First-principles data

r²SCAN gives diffusion of Zn along the fcc Cu Σ5 (310)[001] symmetric tilt GB (remark: this method missed its lab check; may depend on the cell's width) an activation energy including any defect formation (along [1-30]) of 1.08 eV, an activation energy in the easiest direction minus the bulk's of -1.10 eV and an activation energy in the easiest direction minus the bulk's, plus the segregation energy of -1.28 eV.